{"formula": "V_O with 2 N substituting for 2 adjacent O, near the amorphous Al2O3/amorphous In3GaZn2O8 interface", "case": "in the amorphous In3GaZn2O8, 0.4 Å away from interface 1", "xc": "TASK", "remark": "one site in one model; a metastable level in HSE06; the glass itself may hold the carrier; involves a charge at which two N have bonded as N2 or its anion; includes a wider rearrangement of the stack; an unsure charge correction; the same calculation in HSE06 missed its lab check", "(+5/+4) charge transition level above the VBM of amorphous In3GaZn2O8 [eV]": 1.13}
{"formula": "O_i near the a-HfO2/a-In3GaZn2O8 interface", "case": "d = 5.1 Å from interface 1 into a-HfO2, first shell: 3 Hf / 1 O (charge +2), 3 Hf (charge -2)", "xc": "HSE06 hybrid DFT", "remark": "one site in one model; one charge is only metastable; the glass itself may hold the carrier; the defect moves or rebonds away from this site; this method missed its lab check", "(+2/0) charge transition level above the VBM of amorphous In3GaZn2O8 [eV]": -0.28, "E_CBM(a-In3GaZn2O8) − ε(+2/0) [eV]": 2.54, "(+2/0) charge transition level above the VBM of amorphous HfO2 [eV]": 0.16, "E_CBM(a-HfO2) − ε(+2/0) [eV]": 5.39}